Computed values

DFT-PBEsol predicts that a (10-10) slab of BaCoO2 (P3_121, No. 152) (11.5 Å thick film) has a near-Fermi-level density of states (DOS, window half-width ≈ 0.2 eV) of 0.561 states/eV per atom, an electron spin polarization in an energy window around E_F of -90.02 % and a largest on-site spin moment of 2.251 μ_B.
DFT-PBEsol predicts that a neutral aluminum-on-antimony antisite (6-fold site) in In5AlAs3Sb3 (Amm2, No. 38) (relative to the pure elements, supercell of 24 atoms) (remark: doubtful) has an energy of formation of 0.78 eV.
DFT-r2SCAN gives Ca2Ir3RhP4 (C222, No. 21) a lattice parameter a of 5.823 Å, a length of lattice vector b of 5.826 Å and a lattice constant c of 9.514 Å.
DFT-HSE06 gives the (110) surface of IrRhZnSn (F-43m) (8.8 Å film) a WF of 4.83 eV.
TM gives Au substituting for Bi (site 2 of 2) in rhombohedral BaBiO3 (R-3) (1 in 6) (remark: doubtful: it includes the strain energy of another functional's geometry) a substitution energy E_sub of 3.25 eV.
WC gives a manganese-on-niobium substitution in rhombohedral KNbO3 (R3m, No. 160) (1 out of 7) a largest on-site spin moment of 2.532 μ_B.
r²SCAN+SOC predicts that Hf8AgAu7In8 (P-4m2) (far pair) (remark: doubtful: it includes the strain energy of another functional's geometry) has an E(pair) − E(isolated defects) of -0.003 eV.
vdW-DF2 gives NaMg2AlS4 (I-42m) a modulus of rigidity (Hill average) of 19.09 GPa, an isotropic Young's modulus in the Voigt–Reuss–Hill (VRH) scheme of 50.65 GPa, an elastic stiffness constant C11 of 72.99 GPa, an elastic stiffness constant C12 of 38.29 GPa, an elastic stiffness constant C13 of 42.61 GPa and an elastic stiffness constant C33 of 52.01 GPa.
DFT-r2SCAN predicts that a tin-on-arsenic substitution in Zr6FeAs2 (P-62m, No. 189) (1 out of 6) has a lattice parameter a of 7.572 Å, a lattice constant c of 3.571 Å, a mean distance between the dopant and its 9 nearest neighbours of 2.975 Å and a volume change per atom of 1.782 %.
DFT-HSE06 gives a neutral native niobium interstitial in NaLiNb2Se4 (P-3m1, No. 164) (32 atoms/cell) a calculated energy of the lowest unoccupied state relative to the highest occupied state of 0.000 eV.
DFT-HSE06 gives a neutral Cd vacancy (next to 4 Se) in Cd4Se3Te (Amm2) (32-atom cell, from the pure elements) (remark: doubtful: it includes the strain energy of another functional's geometry) an energy of formation of 4.24 eV.
DFT-HSE06 gives a neutral magnesium-on-zinc antisite in Mg2ZnSb2 (P3m1, No. 156) (relative to the pure elements, supercell of 45 atoms) (remark: doubtful: it includes the strain energy of another functional's geometry) an energy of formation of -0.65 eV.